Computed values

Task: estimate the harmonic transition-state theory on r²SCAN+rVV10//rev-vdW-DF2 result for CH3 transfer from adsorbed Si(CH3)(OC(CH3)(CHC(CH3)(O))) to the Cu(111) surface leaving adsorbed SiOC(CH3)(CHC(CH3)(O)) (remark: the same calculation in rev-vdW-DF2 missed its lab check on barriers).
Answer: log10 kf(200 °C) in s⁻¹ -3.5, log10 kf(300 °C) in s⁻¹ -0.5, log10 kf(400 °C) in s⁻¹ 1.6 and lg(k_rev/s⁻¹) at 300 °C, site-normalised, unit coverages 8.3

Task: estimate the harmonic transition-state theory on RPBE//rev-vdW-DF2 result for the elementary step CH3N* + * → CH2N* + H* on θ-CuAl2(001) with Al termination.
Answer: log10 kf(200 °C) in s⁻¹ -0.7, log10 kf(300 °C) in s⁻¹ 1.6, log10 kf(400 °C) in s⁻¹ 3.3 and lg(k_rev/s⁻¹) at 300 °C, site-normalised, unit coverages 8.1